First-principles data

Co2PtAl3 (P4/mmm) | MACE-MPA-0 (machine-learned potential) (remark: doubtful: it relaxed to a cell whose proportions differ from the given one's by over 8%) | lowest q = 0 optical phonon frequency ν_opt (minus sign if imaginary) 88.13 cm-1
Pd₆AuIn₈ (No. 148) | PET-OMat-S (machine-learned potential) | lowest q = 0 optical phonon frequency ν_opt (minus sign if imaginary) 27.81 cm-1